Relaxed structures from a DFT study of the Ga vacancy at the Ga core of the perfect 60° dislocation in GaAs (F-43m)

They can include metastable forms and reference structures, such as a clean host or a free molecule. Learned potentials proposed many of the starting structures, and made any amorphous part.

The defect in the dipole's cell (As288Ga287, net moment 1 μB), relaxed in r2SCAN:
575
Lattice="18.9511 -19.7375 -0.8986 22.6495 19.7375 0.508 0 0 16.0337" pbc="T T T"
As 24.871 -0.386 -0.196
Ga 27.102 0.545 -0.202
As 23.04 -3.685 0.019
Ga 18.339 -2.882 0
Ga 25.347 -2.826 0.022
Ga 23.191 -6.152 0.143
As 16.1 -3.758 0.084
As 20.622 -16.866 0.204
Ga 23.008 -16.029 0.202
As 23.181 -13.561 0.232
As 25.605 -10.272 0.231
Ga 20.927 -9.447 0.219
As 20.883 -6.983 0.162
As 27.959 -6.91 0.209
Ga 16.263 -6.2 0.219
As 30.341 -3.425 0.187
Ga 16.074 -16.039 0.265
As 16.258 -13.585 0.316
Ga 25.548 -12.766 0.252
Ga 18.567 -12.743 0.257
As 18.62 -10.285 0.261
Ga 27.95 -9.435 0.276
Ga 30.298 -5.986 0.279
Ga 14.051 -9.495 0.374
As 14.004 -7.069 0.382
Ga 11.642 -3.02 0.413
As 11.133 -0.645 0.383
As 11.76 -10.311 0.493
Ga 32.854 -2.733 0.485
Ga 9.473 -6.373 0.614
As 7.16 -7.053 0.721
As 9.468 -3.99 0.74
As 40.4 -0.442 0.659
As 33.396 -0.297 0.731
Ga 35.833 0.443 0.698
Ga 31.67 3.942 0.693
As 36.396 2.866 0.835
Ga 5.164 -2.863 0.87
Ga 34.411 7.01 0.927
Ga 1.176 0.434 1.043
As 32.087 6.333 1.003
As 5.7 -0.445 1.067
Ga 8.128 0.326 1.065
As 8.817 2.74 1.137
Ga 29.814 10.276 1.158
Ga 11.358 3.448 1.27
As 11.314 6.001 1.255
Ga 13.653 6.921 1.335
Ga 27.616 7.011 1.258
As 13.657 9.444 1.281
As 27.542 9.446 1.271
Ga 25.334 13.573 1.34
As 18.414 6.148 1.421
As 25.343 6.176 1.376
Ga 20.722 6.976 1.418
As 20.673 9.438 1.384
Ga 16.002 10.271 1.355
Ga 22.979 10.272 1.36
As 23.028 12.729 1.38
As 16.06 12.76 1.355
Ga 18.421 13.554 1.397
As 25.499 16.028 1.415
As 14.447 -0.547 1.55
As 16.266 2.832 1.475
As 23.276 2.864 1.534
Ga 18.573 3.682 1.511
Ga 25.534 3.73 1.458
As 18.609 16.019 1.453
Ga 20.983 16.857 1.461
Ga 16.679 0.382 1.676
As 21.372 -0.438 1.765
As 28.389 -0.18 1.845
Ga 23.629 0.421 1.756
As 30.048 1.639 1.809
As 19.524 -3.716 2.026
Ga 21.801 -2.879 1.991
As 26.657 -3.566 2.069
Ga 14.93 -2.935 2.07
Ga 29.033 -2.67 2.136
As 17.162 -16.889 2.245
Ga 19.509 -16.025 2.213
Ga 22.034 -12.729 2.235
As 22.097 -10.258 2.225
Ga 24.432 -9.433 2.223
As 17.418 -7.016 2.223
As 24.412 -6.945 2.162
Ga 19.698 -6.172 2.156
Ga 26.745 -6.08 2.187
As 19.699 -13.566 2.253
Ga 15.156 -12.733 2.328
As 29.116 -10.317 2.297
Ga 17.473 -9.463 2.267
As 31.474 -6.886 2.311
As 15.185 -10.299 2.364
Ga 12.861 -6.278 2.404
As 12.746 -3.862 2.393
Ga 10.619 -9.549 2.525
Ga 33.85 -6.115 2.453
As 33.994 -3.628 2.497
As 10.604 -7.145 2.588
Ga 36.429 -2.865 2.56
Ga 6.071 -6.213 2.749
As 36.917 -0.431 2.677
Ga 39.312 0.415 2.668
Ga 32.35 0.876 2.651
As 6.154 -3.782 2.849
Ga 8.456 -3.1 2.787
As 32.877 3.236 2.782
Ga 35.266 3.818 2.778
As 35.501 6.224 2.922
As 2.257 -0.424 3.038
Ga 30.967 7.053 3.049
As 9.044 -0.732 3.091
Ga 4.637 0.43 3.069
As 5.192 2.859 3.101
Ga 7.646 3.617 3.135
As 30.948 9.467 3.128
Ga 28.878 3.473 3.221
As 28.781 6.014 3.152
As 7.755 6.11 3.161
Ga 10.137 6.888 3.237
As 12.672 2.702 3.314
Ga 12.487 10.319 3.263
Ga 26.409 10.279 3.277
As 26.429 12.72 3.325
Ga 13.147 0.23 3.434
Ga 14.996 3.632 3.434
As 14.883 6.119 3.363
As 21.895 6.153 3.428
Ga 17.213 6.962 3.409
Ga 24.176 6.993 3.374
As 17.181 9.44 3.367
As 24.122 9.444 3.354
Ga 19.512 10.258 3.386
As 19.57 12.724 3.397
Ga 21.9 13.556 3.393
Ga 24.426 16.877 3.434
As 19.794 2.856 3.539
As 26.582 2.873 3.509
Ga 22.076 3.699 3.517
As 22.091 16.014 3.453
As 17.904 -0.447 3.729
Ga 20.166 0.408 3.729
As 24.803 -0.459 3.806
Ga 27.014 0.47 3.767
As 23.016 -3.718 4.024
Ga 18.338 -2.882 4.008
Ga 25.322 -2.879 4.035
Ga 23.179 -6.177 4.15
As 16.101 -3.755 4.092
As 20.623 -16.867 4.205
Ga 16.026 -16.039 4.227
Ga 23.008 -16.028 4.206
As 23.18 -13.56 4.238
As 25.604 -10.272 4.238
Ga 20.919 -9.458 4.225
As 20.871 -6.998 4.168
As 27.957 -6.909 4.217
Ga 16.265 -6.196 4.227
As 30.338 -3.427 4.212
As 16.246 -13.588 4.316
Ga 25.547 -12.766 4.257
Ga 18.558 -12.749 4.261
As 18.612 -10.292 4.266
Ga 27.95 -9.435 4.279
Ga 30.298 -5.989 4.283
Ga 14.06 -9.482 4.386
As 14.008 -7.06 4.392
Ga 11.641 -3.027 4.418
As 11.134 -0.652 4.391
As 11.775 -10.288 4.511
Ga 32.839 -2.697 4.476
Ga 9.468 -6.383 4.619
As 33.318 -0.234 4.637
Ga 35.791 0.469 4.649
As 7.158 -7.072 4.721
As 9.467 -3.998 4.746
As 40.403 -0.444 4.655
As 36.32 2.892 4.762
Ga 5.165 -2.863 4.878
Ga 1.178 0.432 5.044
Ga 32.085 3.981 4.998
Ga 34.421 7.045 4.96
As 5.7 -0.445 5.075
Ga 8.129 0.327 5.072
As 8.818 2.741 5.146
As 32.109 6.368 5.061
Ga 27.618 6.943 5.168
As 27.545 9.398 5.229
Ga 29.81 10.254 5.153
Ga 11.362 3.449 5.279
As 11.316 6.001 5.263
Ga 13.655 6.92 5.343
As 13.658 9.443 5.289
Ga 25.334 13.573 5.342
As 29.879 3.122 5.356
As 18.415 6.148 5.429
As 25.33 6.169 5.374
Ga 20.722 6.975 5.427
As 20.674 9.437 5.391
Ga 16.003 10.269 5.362
Ga 22.98 10.27 5.362
As 23.028 12.728 5.387
As 16.061 12.759 5.358
Ga 18.423 13.553 5.402
As 25.5 16.027 5.421
As 16.267 2.833 5.483
Ga 18.573 3.682 5.518
Ga 25.455 3.734 5.498
As 18.61 16.018 5.454
Ga 20.985 16.855 5.464
As 14.448 -0.543 5.559
As 23.221 2.849 5.553
Ga 16.68 0.383 5.686
As 21.364 -0.447 5.776
As 28.269 -0.363 5.82
Ga 23.62 0.411 5.77
As 19.52 -3.72 6.034
Ga 21.798 -2.887 6
As 26.603 -3.663 6.082
Ga 14.933 -2.93 6.079
Ga 28.944 -2.767 6.148
As 17.137 -16.882 6.218
Ga 19.491 -16.03 6.203
Ga 22.025 -12.74 6.241
As 22.085 -10.274 6.232
Ga 24.416 -9.458 6.233
As 17.418 -7.016 6.231
As 24.385 -6.982 6.171
Ga 19.697 -6.175 6.165
Ga 26.713 -6.14 6.201
Ga 30.246 0.898 6.198
As 19.691 -13.572 6.257
Ga 15.168 -12.731 6.341
As 29.116 -10.315 6.303
Ga 17.477 -9.463 6.277
As 31.474 -6.883 6.318
As 15.193 -10.297 6.373
Ga 12.868 -6.265 6.414
Ga 33.849 -6.105 6.447
As 12.749 -3.852 6.404
Ga 10.635 -9.519 6.54
As 34 -3.612 6.479
As 10.612 -7.122 6.6
Ga 36.434 -2.853 6.555
As 36.905 -0.414 6.633
Ga 39.303 0.421 6.65
Ga 6.074 -6.221 6.749
Ga 8.459 -3.102 6.793
Ga 32.559 0.713 6.814
As 6.156 -3.787 6.854
As 33.156 3.076 6.947
Ga 35.438 3.788 6.852
As 35.527 6.21 6.936
As 2.255 -0.424 7.043
As 9.044 -0.732 7.098
Ga 4.635 0.433 7.074
As 5.189 2.861 7.107
Ga 7.644 3.618 7.142
Ga 30.989 7.121 7.095
As 30.961 9.521 7.146
As 7.754 6.111 7.168
Ga 10.136 6.89 7.244
As 12.678 2.706 7.325
Ga 28.724 3.943 7.311
As 28.707 6.335 7.25
Ga 12.487 10.32 7.27
Ga 26.414 10.255 7.255
As 26.434 12.703 7.317
Ga 13.149 0.234 7.443
Ga 15.006 3.635 7.447
As 14.886 6.121 7.373
As 21.898 6.152 7.437
Ga 17.217 6.961 7.42
Ga 24.179 6.997 7.384
As 17.184 9.44 7.375
As 24.121 9.444 7.359
Ga 19.515 10.257 7.396
As 19.571 12.724 7.404
Ga 21.901 13.556 7.399
Ga 24.426 16.878 7.439
As 26.587 2.905 7.516
Ga 22.052 3.697 7.541
As 22.09 16.015 7.459
As 19.778 2.853 7.557
As 17.902 -0.448 7.739
Ga 20.164 0.405 7.741
As 24.822 -0.44 7.817
Ga 27.043 0.485 7.777
As 23.015 -3.714 8.036
Ga 18.338 -2.882 8.017
Ga 25.32 -2.876 8.043
As 16.101 -3.754 8.101
As 20.607 -16.865 8.205
Ga 22.998 -16.032 8.211
As 23.176 -13.564 8.245
As 25.601 -10.28 8.247
Ga 20.922 -9.457 8.235
As 20.871 -6.996 8.178
As 27.955 -6.925 8.228
Ga 16.267 -6.195 8.235
Ga 23.178 -6.177 8.16
As 30.334 -3.439 8.214
Ga 16.111 -16.039 8.263
As 16.267 -13.585 8.329
Ga 25.544 -12.771 8.266
Ga 18.57 -12.745 8.272
As 18.618 -10.289 8.276
Ga 27.949 -9.444 8.29
Ga 30.297 -5.994 8.293
Ga 14.066 -9.48 8.394
As 14.011 -7.058 8.4
Ga 11.644 -3.017 8.429
As 11.134 -0.643 8.4
As 11.783 -10.289 8.518
Ga 32.878 -2.751 8.498
Ga 9.473 -6.368 8.631
As 40.392 -0.433 8.65
As 7.161 -7.048 8.736
As 33.532 -0.341 8.738
Ga 35.921 0.436 8.693
As 9.47 -3.986 8.757
As 36.457 2.862 8.824
Ga 5.163 -2.861 8.88
Ga 1.17 0.434 9.046
Ga 32.133 3.969 8.987
Ga 34.44 7.043 8.964
As 5.696 -0.443 9.08
Ga 8.125 0.328 9.079
As 32.13 6.357 9.066
As 8.815 2.742 9.152
As 29.902 3.126 9.247
Ga 29.815 10.283 9.174
Ga 11.36 3.451 9.286
As 11.315 6.003 9.271
Ga 27.554 7.093 9.269
As 13.658 9.445 9.296
As 27.521 9.506 9.28
Ga 25.337 13.564 9.341
As 18.421 6.15 9.442
As 25.318 6.183 9.397
Ga 13.655 6.922 9.351
Ga 20.73 6.974 9.44
As 20.679 9.437 9.402
Ga 16.003 10.275 9.365
Ga 22.985 10.271 9.375
As 23.029 12.728 9.395
As 16.059 12.766 9.359
Ga 18.421 13.56 9.406
As 25.501 16.023 9.424
As 16.278 2.837 9.502
Ga 18.59 3.685 9.547
Ga 25.446 3.739 9.51
As 18.61 16.027 9.455
Ga 20.984 16.863 9.469
As 14.452 -0.539 9.568
As 23.218 2.853 9.573
Ga 16.684 0.387 9.698
As 21.369 -0.444 9.786
As 28.275 -0.362 9.83
Ga 23.627 0.414 9.782
As 19.521 -3.718 10.044
Ga 21.797 -2.884 10.01
As 26.605 -3.661 10.089
Ga 14.936 -2.926 10.088
Ga 28.949 -2.774 10.149
Ga 30.277 0.893 10.082
Ga 19.517 -16.029 10.23
As 22.087 -10.272 10.242
Ga 24.418 -9.457 10.241
As 17.421 -7.014 10.24
As 24.386 -6.981 10.18
Ga 19.698 -6.172 10.175
Ga 26.713 -6.14 10.207
As 17.179 -16.887 10.262
As 19.7 -13.57 10.27
Ga 15.177 -12.73 10.349
Ga 22.03 -12.738 10.252
As 29.114 -10.322 10.314
Ga 17.482 -9.46 10.286
As 31.473 -6.891 10.328
As 15.199 -10.295 10.381
Ga 12.873 -6.261 10.423
As 12.752 -3.848 10.413
Ga 10.641 -9.516 10.545
Ga 33.853 -6.131 10.466
As 34.014 -3.651 10.508
As 10.616 -7.119 10.607
Ga 36.448 -2.869 10.575
As 36.975 -0.439 10.687
Ga 39.346 0.416 10.681
Ga 6.071 -6.198 10.759
Ga 8.458 -3.092 10.803
Ga 32.584 0.713 10.766
As 6.154 -3.769 10.863
As 33.193 3.07 10.933
Ga 35.471 3.787 10.851
As 35.539 6.21 10.943
As 2.245 -0.423 11.049
As 9.044 -0.725 11.107
Ga 4.628 0.43 11.082
As 5.181 2.859 11.114
Ga 7.639 3.615 11.15
Ga 31.007 7.115 11.101
As 7.751 6.108 11.177
As 28.724 6.324 11.245
As 30.969 9.518 11.151
As 12.674 2.708 11.331
Ga 28.765 3.921 11.265
Ga 10.134 6.886 11.254
Ga 12.485 10.316 11.28
Ga 26.396 10.307 11.305
As 26.426 12.742 11.344
As 14.885 6.124 11.381
Ga 17.216 6.967 11.428
Ga 24.178 6.997 11.409
As 17.182 9.447 11.382
As 24.12 9.448 11.379
Ga 19.514 10.263 11.402
As 19.57 12.731 11.41
Ga 21.901 13.562 11.407
Ga 24.426 16.875 11.446
Ga 13.149 0.237 11.45
As 26.62 2.911 11.518
Ga 14.999 3.637 11.454
As 21.901 6.154 11.458
As 22.087 16.022 11.466
As 19.822 2.864 11.587
Ga 22.114 3.702 11.593
As 17.913 -0.44 11.749
As 24.834 -0.434 11.825
Ga 20.177 0.413 11.755
Ga 27.058 0.492 11.792
As 23.019 -3.708 12.044
Ga 18.344 -2.876 12.028
Ga 25.325 -2.87 12.05
As 16.106 -3.75 12.111
As 20.622 -16.867 12.229
Ga 23.006 -16.032 12.227
Ga 20.923 -9.454 12.245
As 20.873 -6.993 12.187
As 27.956 -6.922 12.236
Ga 16.271 -6.191 12.244
Ga 23.18 -6.172 12.169
As 30.336 -3.439 12.219
Ga 16.099 -16.04 12.284
As 16.268 -13.586 12.339
As 23.179 -13.563 12.257
Ga 25.546 -12.77 12.276
Ga 18.572 -12.744 12.282
As 18.619 -10.288 12.286
As 25.602 -10.277 12.257
Ga 27.949 -9.441 12.299
Ga 30.298 -5.993 12.301
Ga 14.07 -9.479 12.4
As 14.015 -7.056 12.409
Ga 11.645 -3.013 12.437
As 11.135 -0.639 12.408
As 11.788 -10.289 12.522
Ga 32.877 -2.751 12.503
Ga 9.476 -6.364 12.637
As 7.16 -7.033 12.737
As 40.404 -0.439 12.688
As 33.517 -0.339 12.72
Ga 35.911 0.436 12.698
As 9.47 -3.982 12.764
Ga 5.162 -2.86 12.896
As 36.435 2.863 12.851
Ga 32.163 3.937 12.959
Ga 34.431 7.041 12.963
As 5.694 -0.441 13.091
Ga 8.124 0.328 13.089
Ga 1.179 0.432 13.068
As 32.129 6.341 13.075
As 8.813 2.741 13.161
As 29.93 3.125 13.229
Ga 29.814 10.301 13.166
Ga 11.357 3.45 13.295
As 11.313 6.002 13.28
Ga 27.58 7.071 13.269
As 13.657 9.444 13.307
As 27.535 9.494 13.29
As 18.416 6.152 13.449
As 25.344 6.181 13.414
Ga 13.653 6.922 13.36
As 20.674 9.442 13.41
Ga 16.004 10.27 13.379
Ga 22.979 10.277 13.387
As 23.026 12.734 13.405
As 16.062 12.758 13.379
Ga 18.423 13.555 13.421
Ga 25.332 13.579 13.369
As 25.497 16.033 13.441
As 16.268 2.837 13.503
Ga 18.575 3.686 13.544
Ga 20.725 6.98 13.452
As 18.613 16.02 13.478
Ga 20.988 16.86 13.485
As 14.451 -0.538 13.575
As 23.352 2.884 13.624
Ga 25.637 3.75 13.602
Ga 16.682 0.387 13.703
As 21.393 -0.425 13.797
Ga 23.656 0.436 13.796
As 28.272 -0.354 13.851
Ga 21.809 -2.868 14.02
As 19.532 -3.708 14.054
As 26.609 -3.652 14.097
Ga 14.937 -2.925 14.096
Ga 28.95 -2.759 14.149
Ga 30.272 0.898 14.082
Ga 19.509 -16.029 14.243
Ga 24.419 -9.452 14.25
As 17.424 -7.011 14.249
As 24.389 -6.975 14.189
Ga 19.703 -6.165 14.184
Ga 26.715 -6.131 14.214
As 17.164 -16.887 14.282
As 19.698 -13.57 14.281
Ga 22.03 -12.737 14.262
As 22.088 -10.27 14.251
As 29.115 -10.316 14.324
Ga 17.481 -9.459 14.295
As 31.474 -6.884 14.338
Ga 15.174 -12.731 14.356
As 15.195 -10.297 14.391
Ga 12.877 -6.255 14.429
As 12.753 -3.844 14.42
Ga 10.652 -9.501 14.545
Ga 33.852 -6.12 14.479
As 34.006 -3.634 14.526
As 10.621 -7.107 14.614
Ga 36.438 -2.863 14.588
As 36.925 -0.428 14.718
Ga 39.317 0.417 14.703
Ga 32.57 0.705 14.744
Ga 6.071 -6.212 14.774
Ga 8.457 -3.098 14.812
As 6.154 -3.779 14.874
Ga 35.431 3.791 14.879
As 35.531 6.209 14.943
As 33.141 3.06 14.956
As 9.043 -0.73 15.116
As 2.255 -0.422 15.068
Ga 4.635 0.432 15.097
As 5.19 2.86 15.128
Ga 30.998 7.193 15.084
As 30.975 9.578 15.147
Ga 7.644 3.617 15.162
As 7.754 6.111 15.187
As 28.759 6.326 15.248
As 12.672 2.704 15.339
Ga 10.135 6.89 15.264
Ga 12.486 10.32 15.29
Ga 26.408 10.278 15.32
As 14.882 6.121 15.389
Ga 17.212 6.964 15.436
Ga 24.184 7 15.415
As 17.181 9.442 15.394
As 24.12 9.449 15.384
Ga 19.511 10.26 15.413
As 19.569 12.726 15.424
As 26.429 12.721 15.356
Ga 21.899 13.559 15.42
Ga 13.148 0.233 15.458
Ga 14.996 3.634 15.461
Ga 29.284 3.943 15.485
As 21.902 6.154 15.459
As 22.089 16.018 15.481
Ga 24.425 16.88 15.462
As 19.798 2.858 15.571
As 26.96 2.996 15.626
Ga 22.081 3.698 15.561
As 17.906 -0.446 15.754
Ga 20.169 0.41 15.754
